Computed values

r²SCAN run on Ti5(CN2)N5 (space group Pmmm) finished: formation enthalpy = -1.44 eV atom⁻¹
r²SCAN run on NiCuSn2 (space group P-3m1) finished: formation enthalpy = -0.11 eV atom⁻¹